DFT results

According to r²SCAN, a vacant O site with 2 N occupying 2 adjacent O sites, near the amorphous Al₂O₃/amorphous InGaZn₄O₇ interface (0.2 angstroms inside the Al₂O₃ (amorphous) from interface 1) (remark: one site in one model; one charge is only metastable; includes a wider rearrangement of the stack; the same calculation in HSE06 missed its lab check) has a (0/-2) charge transition level above the a-InGaZn₄O₇ VBM of 2.52 eV.